First-principles data

ZrO<sub>2</sub> (polar orthorhombic, No. 29) doped with Ba and W on 6.25% and 6.25% of the cation sites respectively, σ = 0, single SQS configuration, Zr<sub>28</sub>Ba<sub>2</sub>W<sub>2</sub>O<sub>64</sub> by r2SCAN+rVV10 -> crystal volume per cation-sublattice site 35.09 Å³, mean displacement of the anions along the polar axis from the cubic fluorite positions 0.244 Å
P21/c monoclinic phase of ZrO<sub>2</sub> with Ca dopants at 3.12% of cation sites and charge-neutralizing O vacancies at 1.56% of sites, on a (001) polar-phase template at +2% epitaxial strain, in its own energetically favored orientation, one Zr<sub>31</sub>CaO<sub>63</sub> quasirandom configuration by r2SCAN+rVV10 -> crystal volume per cation-sublattice site 35.38 Å³, σ<sub>∥</sub> (mean in-plane stress, tensile positive) -0.1 GPa